Computed values

Ru(10-10) (clean surface), reaction Hf(NMe2)4 → Hf(NMe2)3* + NMe2* (Hf(NMe2)4 = tetrakis(dimethylamido)hafnium) at a full inhibitor layer of aniline (bound by aniline → C6H6N* + ½ H2; 3.3 per nm²), 0.92 nm² periodic slab model by r2SCAN+rVV10 (remark: r2SCAN+rVV10's magnetism here may be an artefact; the inhibitors move aside, over an unknown barrier) -> Bader charge of the reacting Hf atom at the transition state 2.41 e, Bader charge of the reacting N atom at the transition state -1.15 e
OH-terminated amorphous HfO2 (6.7 OH nm⁻²), reaction GaCl3 → GaCl2* + Cl* at a full inhibitor layer of (dimethylamino)trimethylsilane (bound by SiMe3(NMe2) + H* → SiC3H9* + C2H7N; 2.5 per nm²), 1.19 nm² periodic slab model by r2SCAN+rVV10 (remark: one patch of a glass that a learned potential made) -> Bader charge of the reacting Hf atom at the transition state 2.70 e, Bader charge of the reacting O atom at the transition state -1.29 e, Bader charge of the reacting Ga atom at the transition state 1.80 e, Bader charge of the reacting Cl atom at the transition state -0.73 e
Cu(110) (clean surface), reaction HfCl4 → HfCl3* + Cl* at a full inhibitor layer of butanethiol (bound by BuSH → C4H9S* + ½ H2; 5.6 per nm²), less one molecule per cell,, 1.08 nm² periodic slab model by r2SCAN+rVV10 (remark: the inhibitors move aside, over an unknown barrier) -> Bader charge of the reacting Hf atom at the transition state 2.15 e, Bader charge of the reacting Cl atom at the transition state -0.64 e